GW (G0W0@PBE) gives ZnGaScO$_{4}$ in R3m, No. 160 a calculated VBM–CBM gap of 4.2 eV.